Computed values

rSCAN predicts that tungsten disulphide (space group R3m) (remark: doubtful: it includes the strain energy of another functional's geometry) has an energy relative to the 2H phase of 2.03 meV atom⁻¹.
MACE-MPA-0 (machine-learned potential) gives rhenium ditelluride (space group Pa-3) (remark: doubtful: it includes the strain energy of another functional's geometry) an energy relative to the 2H phase of -17.09 meV atom⁻¹.
PET-OMAD-S (machine-learned potential) gives tantalum(IV) sulfide (space group Pa-3) (remark: doubtful: it includes the strain energy of another functional's geometry) an energy relative to the 2H phase of 448.2 meV atom⁻¹.
WC predicts that WTe2 (space group Pa-3) (remark: doubtful: it includes the strain energy of another functional's geometry) has an energy relative to the 2H phase of 474.5 meV atom⁻¹.
rev-vdW-DF2 gives tantalum diselenide (space group R-3m) (remark: doubtful: it includes the strain energy of another functional's geometry) an energy relative to the 2H phase of 20.21 meV atom⁻¹.